First-principles data

MS1 gives tetragonal PtNi<sub>2</sub>Ga (space group I-4m2, No. 119) (at 5 GPa) a density of states within about 0.2 eV of the Fermi energy of 1.286 states/eV per atom and a mean magnitude of the group velocity on the Fermi surface of 2.201 10⁵ m/s.

PET-MAD-S 1.6 (machine-learned potential) predicts that orthorhombic Sn<sub>4</sub>S<sub>3</sub>Te (space group Cmmm, No. 65) (remark: without LO-TO splitting) has a highest phonon wavenumber at q = 0 (without LO–TO splitting) of 184 1/cm.

HSE06+D3(BJ) gives trigonal NbPt<sub>2</sub>SSe<sub>5</sub> (space group P3m1, No. 156) a theoretical band gap of 0.00 eV.

CHGNet 0.3.0 (machine-learned potential) gives orthorhombic In<sub>2</sub>Te (space group Fmm2, No. 42) (remark: doubtful: it relaxed to a cell whose proportions differ from the given one's by over 8%) an atomic volume of 33.6 Å3/atom.

DFT-r2SCAN gives tetragonal TiIrNi<sub>2</sub>Ge<sub>2</sub> (space group P4mm, No. 99) (remark: without LO-TO splitting) a highest phonon wavenumber at q = 0 (without LO–TO splitting) of 302 1/cm.

OFR2 predicts that tetragonal CaMgNiGa<sub>2</sub> (space group P4/mmm, No. 123) (at 1.5 GPa) has a density of states within about 0.2 eV of the Fermi energy of 0.471 states/eV per atom.

rev-vdW-DF2 predicts that hexagonal Hf<sub>3</sub>Pd<sub>2</sub>In<sub>3</sub> (space group P-62m, No. 189) has a density of states within about 0.2 eV of the Fermi energy of 0.684 states/eV per atom.

DFT-PBEsol gives Pd4Cu5 (space group C2/m) (on the lattice of Pd4Ag5) a reflectivity at 589 nm of 59.01 %, an optical constant n at 589 nm of 2.005, an imaginary refractive index (589 nm) of 3.246, an optical constant n at 193 nm of 0.988 and an imaginary refractive index (193 nm) of 1.432.

DFT-r2SCAN predicts that cubic Co<sub>2</sub>CuSn (space group Fm-3m, No. 225) has a density of states within about 0.2 eV of the Fermi energy of 0.665 states/eV per atom and a mean magnitude of the group velocity on the Fermi surface of 3.149 10⁵ m/s.

MACE-MPA-0 (machine-learned potential) predicts that tetragonal Mn<sub>4</sub>Fe (space group I4/m, No. 87) (remark: doubtful: it relaxed to a cell whose proportions differ from the given one's by over 8%) has an atomic volume of 11.0 Å3/atom.

rVV10 predicts that monoclinic C<sub>7</sub>H<sub>4</sub>NiO<sub>2</sub>S<sub>7</sub> (space group C2/c, No. 15) (remark: without LO-TO splitting) has a highest phonon wavenumber at q = 0 (without LO–TO splitting) of 3041 1/cm.

DFT-PBEsol gives trigonal HfNbCGe (space group P-3m1, No. 164) an atomic volume of 14.8 Å3/atom.

DFT-HSE06 predicts that Ag3GeF7 (space group R3m) (remark: doubtful: it includes the strain energy of another functional's geometry) has a formation enthalpy of -1.67 eV/atom.

DFT-HSE06 predicts that tetragonal RaCr<sub>2</sub>Bi<sub>2</sub> (space group I4/mmm, No. 139) (+2% biaxial strain in the (110) plane) has a theoretical band gap of 0.00 eV.

DFT-r2SCAN gives CoFeAl (space group I4mm) a density of states within about 0.2 eV of the Fermi energy of 0.509 states/eV per atom, a mean magnitude of the group velocity on the Fermi surface of 4.220 10⁵ m/s, a spin polarisation of the electronic states near the Fermi level of -35.77 % and a maximum local spin moment of 2.569 μB.

DFT-PBEsol gives cubic Ba<sub>4</sub>P<sub>2</sub>S (space group Fd-3m, No. 227) a K<sub>0</sub> of 31 GPa.

PET-OMAD-S (machine-learned potential) predicts that orthorhombic BaLuCuTe<sub>3</sub> (space group Cmcm, No. 63) has a formation enthalpy of -1.10 eV/atom.

DFT-PBEsol gives tetragonal Sc<sub>3</sub>Ga (space group I4/mmm, No. 139) an atomic volume of 20.3 Å3/atom.

rVV10 gives monoclinic C<sub>8</sub>H<sub>32</sub>B<sub>6</sub>CrO<sub>2</sub> (space group P2<sub>1</sub>/c, No. 14) (remark: not the ground state; doubtful: a reported test of magnetic order or of stability may not show what is said of it) a net spin moment of 0.04 Bohr magnetons per atom.

DFT (LDA) predicts that HCl (space group Pnma) (at 6 GPa) has a CBM effective mass of 0.51 m₀.

DFT-r2SCAN gives HgPbSe2 (space group P-4m2) an atomic volume of 34.5 Å3/atom.

DFT-HSE06 predicts that Mg5HgS4Se2 (space group P3m1) (-3% biaxial strain in the (11-20) plane) has a unit cell dimension a of 4.066 Å, a cell parameter along the c axis of 19.26 Å, a density ρ of 3.553 g/cm^3, a mean nearest-neighbor separation of 2.454 Å, a minimum first-shell distance around Hg of 2.529 Å and a maximum first-shell Hg–neighbour separation r<sub>max</sub> of 2.659 Å.

SCAN predicts that trigonal Ga<sub>3</sub>As<sub>2</sub>Sb (space group P-3m1, No. 164) (on the lattice of In3As2Sb) has a density of states within about 0.2 eV of the Fermi energy of 0.494 states/eV per atom.

AM05 gives triclinic Li<sub>4</sub>SiGeS<sub>6</sub> (space group P1, No. 1) a CBM effective mass of 1.38 m₀.